First-principles data

- BiCaS2I (space group C2/m), share: 16: PBE0 with 16% exact exchange Eg (PBE0, α = 16%) 2.47 eV